Calculated properties

GAM run on trigonal Sr2CN2F2 (P-3m1, trigonal) (remark: doubtful) finished: directional harmonic mean hole mass ⟨1/mh*⟩⁻¹ = 6.144 m₀